Simulation summary

We ran DFT (PBEsol) on a (100)-oriented slab of Ga$_3$Pd (around 8 angstroms thick, outermost gallium swapped out for cadmium) and found that its work function is 4.26 eV.
When Sn4PtS9Se [Cm] is calculated with HSE06+D3, the theoretical maximum gap around the Fermi energy is 2.264 eV and the theoretical E$_{gap}$ (HOMO-LUMO) is 2.264 eV.
When Fe$_3$MgO$_4$ [Pm$\bar{3}$m] is calculated with DFT (PBEsol), the DOS near E$_F$ (about ±0.4 eV) is 0.730 states/eV per atom, the spin polarization near E$_F$ is -80.48 %, the G$_{VRH}$ is 66.88 GPa, the Hill-averaged Young's modulus is 179.6 GPa, the largest single-site spin moment (m$_{max}$) is 3.589 μ_B and the enthalpy of mixing ΔH$_{mix}$ from the Fm$\bar{3}$m end members FeO and MgO is 30.11 meV/atom.
When a neutral Cu vacancy in AgCu2Al2 [P4/mbm] (40-atom cell, from the pure elements) is calculated with DFT (PBEsol), the defect formation energy is 0.35 eV.
When BaSi6 [Cmcm] is calculated with v2-sregTM, the DOS near E$_F$ (about ±0.4 eV) is 0.321 states/eV per atom.
We ran hybrid DFT (HSE06) on Pd$_2$Sn$_3$(0001) surface [P6$_3$/mmc] (6.5 Å thick) (remark: doubtful) and found that its work function is 3.82 eV.
When a sheet of HfSnS4 [C2/c] (1 layer) is calculated with r2SCAN+D3(BJ), the hole conductivity effective mass (directional harmonic mean) is 0.469 m_e.
We ran optB88-vdW on a S$_{\mathrm{B}}$ center in BZr$_2$ [R$\bar{3}$m] (1/8 substitution) and found that its DOS near E$_F$ (about ±0.4 eV) is 0.754 states/eV per atom.
When N$_5$Sc$_4$Y(100) surface [C2/m] (13.9 Å thick) is calculated with DFT (r2SCAN), the E$_{surf}$ is 3.14 J/m2.
We ran WC on Mo substituting for Ge in L12 Ni3Ge [Pm-3m] (25% Mo) and found that its DOS near E$_F$ (about ±0.4 eV) is 0.710 states/eV per atom.
We ran PBEsol+SOC on the (100) face of calcium manganese rhodium phosphide CaMnRhP2 [I-4m2] (film thickness 3.9 Å) and found that its theoretical VBM–CBM gap is 0.00 eV.
When a neutral Sn-on-S antisite (site 3 of 3) in Pb4SnS3Se2 [Imm2] (30-atom cell) is calculated with hybrid DFT (HSE06), the theoretical E$_{gap}$ (HOMO-LUMO) is 0.000 eV.